Calculated properties

In4Ga2PNAs4 in No. 21 | PBE | mean interatomic distance between nitrogen and its 4 nearest neighbouring atoms 2.255 Å
Ga3AlN4 in No. 6 | PBEsol | mean interatomic distance between nitrogen and its 4 nearest neighbouring atoms 1.934 Å
Nb4C3N2 in No. 12 | PBE | mean interatomic distance between nitrogen and its 4 nearest neighbouring atoms 2.133 Å | mean interatomic distance between carbon and its 4 nearest neighbouring atoms 2.178 Å
In6Ga2As7N in Pm | PBEsol | mean interatomic distance between nitrogen and its 4 nearest neighbouring atoms 2.188 Å | mean interatomic distance between arsenic and its 4 nearest neighbouring atoms 2.592 Å
In2Ga2AsN3 in No. 6 | PBEsol | mean interatomic distance between nitrogen and its 4 nearest neighbouring atoms 2.109 Å | mean interatomic distance between arsenic and its 4 nearest neighbouring atoms 2.444 Å
In3GaSbN3 in Pm | PBEsol | mean interatomic distance between nitrogen and its 4 nearest neighbouring atoms 2.105 Å | mean interatomic distance between antimony and its 4 nearest neighbouring atoms 2.885 Å
Ga5AlN3As3 in No. 6 | PBEsol | mean interatomic distance between nitrogen and its 4 nearest neighbouring atoms 2.044 Å
In2Ga3N5 in C2 | PBEsol | mean interatomic distance between nitrogen and its 4 nearest neighbouring atoms 2.034 Å